{"formula": "Bi24TcAs7S48", "sg": "P1, triclinic", "xc": "HSE06 hybrid DFT", "calculated lowest direct bandgap [eV]": 1.28}